According to r2SCAN meta-GGA, a neutral O interstitial in Ba3Ti2SnO9 (P-3m1) (30-atom cell) has a displacement d_max of the most displaced host atom of 0.820 Å.
According to r2SCAN meta-GGA, the (11-20) surface of YScCTe (P63mc) (3.7 Å film) has a specific surface energy of 0.69 J/m^2.
At the r2SCAN meta-GGA level, selenium-site cobalt (site 1 of 3) in HfSe3 (P21/m, No. 11) (on 1 of 24 sublattice sites) (remark: doubtful: the moment doesn't fit the electron count, so bands are partly filled on this k-mesh) shows a calculated energy separation between the highest filled and lowest empty states of 0.000 eV.
At the GGA-PBEsol level, Bi substituting for Mn (5-fold site) in Mn3N2 (I4/mmm) (1 in 24) shows a unit-cell parameter a of 2.867 Å, a c-axis lattice parameter of 11.68 Å, an average nearest-neighbor distance at the 5-coordinate dopant site of 2.527 Å and a ΔV/V (per-atom volumes) of 4.648 %.
At the r2SCAN meta-GGA level, a neutral phosphorus vacancy in B6PAs3Sb2 (P3m1, No. 156) (48-atom supercell, referenced to the pure elements) (remark: doubtful: the cell, or its vacuum, may be too small for this result) shows an E_f of 3.83 eV.
According to optB88-vdW, gallium-site germanium in Ta2GaC MAX phase (on 1 of 8 sublattice sites) has a N(E) within ~0.4 eV of EF of 0.382 states/eV per atom.
According to GGA-PBEsol, Hf6ZrNbN8 (Cm, No. 8) has a N(E) within ~0.4 eV of EF of 0.317 states/eV per atom.
At the rVV10 level, Sb2SSeTe (Cm, No. 8) shows a ΔEf of -0.22 eV per atom.
At the SOGGA11 level, Eu2OI2 (Ibam) (remark: doubtful) shows a maximum atom-resolved spin moment of 6.576 μB.
At the r2SCAN meta-GGA level, a neutral zirconium vacancy (3-fold site) in Hf2Zr3N4 (P-3m1, No. 164) (cell size N_atoms = 36) shows a N(E) within ~0.4 eV of EF of 0.415 states/eV per atom.
At the SevenNet-l3i5 (machine-learned potential) level, Ag2Au3In (C2, No. 5) shows a K0 of 98 GPa.
According to HSE06 hybrid DFT, Na2CdTiO4 (100) (I-4, No. 82) (7.6 Å slab) has an electron affinity of 3.22 eV.
According to optB88-vdW, a neutral vanadium vacancy in VW2CN2 (P-6m2, No. 187) (24-atom supercell, referenced to the pure elements) (remark: doubtful: it includes the strain energy of another functional's geometry) has an E_f of 2.61 eV.
According to optPBE-vdW, BaPt4Si4 (100) (I4/m, No. 87) (8.4 Å slab) has a N(E) within ~0.2 eV of EF of 0.347 states/eV per atom.
At the r2SCAN meta-GGA level, Mg5La2Y (110) (I4/mmm, No. 139) (7.7 Å slab) shows a specific surface energy of 0.88 J/m^2.
According to r2SCAN meta-GGA, palladium-site cobalt in PdAg5 (Cmmm, No. 65) (on 1 of 6 sublattice sites) (remark: doubtful) has a substitution energy E_sub of 1.40 eV.